First-principles data

formula & symmetry & method & bulk modulus [GPa] \\
\hline
NiAu$_{2}$Sn$_{4}$ & C2/m & MACE-MPA-0 (machine-learned potential) & 68 \\